DFT results

## MgCu3Ga2 (space group P63/mmc), (10-10) surface, 7.2 Å film
HSE results
work function φ: 4.22 eV

## Ag4 Au5 (space group I4/mmm, tetragonal), (100) surface plane, thickness t = 13.0 Å
HSE results
work function φ: 4.57 eV

## Co2 Ni5 Pd1 (space group R3m, rhombohedral), (11-20) surface plane, thickness t = 5.0 Å
r²SCAN results
work function φ: 4.45 eV

## Ir1 Rh1 Si2 Zn4 (space group P-6m2, hexagonal), (11-20) surface plane, thickness t = 6.0 Å
r²SCAN results
remark: doubtful: the cell's symmetry or starting geometry may have kept it from a lower structure
work function φ: 4.80 eV